Cu2VSe2S2 (space group Cmm2) | r2SCAN+D3(BJ) | avg. distance from Se to its 3 NNs: 2.361 Å
Ta2Se3S3 (space group Pm, monoclinic) | r2SCAN+D3(BJ) | avg. distance from Se to its 3 NNs: 2.615 Å | avg. distance from S to its 3 NNs: 2.530 Å
ZrHf2Se3S3 (space group Cm, monoclinic) | r2SCAN+D3(BJ) | avg. distance from Se to its 3 NNs: 2.671 Å | avg. distance from S to its 3 NNs: 2.543 Å
TiSn2S2Se4 (space group C2/m, monoclinic) | r2SCAN+D3(BJ) | avg. distance from Se to its 3 NNs: 2.635 Å
PdNb2Te5Se (space group Cm, monoclinic) | r2SCAN+rVV10 | avg. distance from Se to its 3 NNs: 2.678 Å | avg. distance from Te to its 3 NNs: 2.779 Å
ZrNbSn2Se8 (space group Pm, monoclinic) | r2SCAN+D3(BJ) | avg. distance from Se to its 3 NNs: 2.696 Å
ZrHf2Se5S (space group Cm, monoclinic) | r2SCAN+D3(BJ) | avg. distance from Se to its 3 NNs: 2.671 Å | avg. distance from S to its 3 NNs: 2.543 Å
Bi4SSe5 (space group Cm, monoclinic) | HSE06+D3 | avg. distance from Se to its 3 NNs: 2.925 Å